DFT results

formula & space group & theory & d$_{NN}$(Co–Se) [Å] & d$_{NN}$(Ag–Se) [Å] & d$_{NN}$(Sn–Se) [Å] \\
\hline
silver cobalt tin selenide Ag$_{2}$CoSn$_{3}$Se$_{8}$ & #166 & r2SCAN meta-GGA & 2.51 & 2.59 & 2.72 \\